Compound & Symmetry & Method & Result \\
\hline
V$_7$Mn & I4/mmm, tetragonal & MACE-MPA-0 (machine-learned potential) & G$_H$ 58.61 GPa; polycrystalline Young's modulus (Hill) 160.4 GPa; elastic constant C$_{11}$ 273.4 GPa; elastic constant C$_{12}$ 190.8 GPa; elastic constant C$_{13}$ 141.4 GPa; elastic constant C$_{33}$ 335.0 GPa \\
Co$_2$Au$_5$Si & Pbam, orthorhombic & PET-OMat-S (machine-learned potential) & G$_H$ 30.51 GPa; polycrystalline Young's modulus (Hill) 84.98 GPa; Voigt-Reuss-Hill Poisson ratio ν$_{VRH}$ 0.393; longitudinal sound velocity v$_l$ (polycrystalline) 3.442 km/s; polycrystalline shear wave velocity 1.448 km/s; Debye temperature (elastic) 192.9 K \\